{"compound": "interstitial H in amorphous InGaZnO4", "system": "168-atom sample no. 5", "method": "HISS + transition-state theory with r2SCAN prefactors", "remark": "a learned potential made the glass; the activation energy is too high, to judge by measurements; the highest saddle's energy is only estimated", "log10 of the defect's diffusivity in cm²/s (at 100 °C, Fermi level at the conduction band minimum, with trapping at charge -1)": -21.7, "log10 of the defect's diffusivity in cm²/s (at 200 °C, Fermi level at the conduction band minimum, with trapping at charge -1)": -17.6, "log10 of the defect's diffusivity in cm²/s (at 300 °C, Fermi level at the conduction band minimum, with trapping at charge -1)": -14.9, "log10 of the defect's diffusivity in cm²/s (at 400 °C, Fermi level at the conduction band minimum, with trapping at charge -1)": -12.9}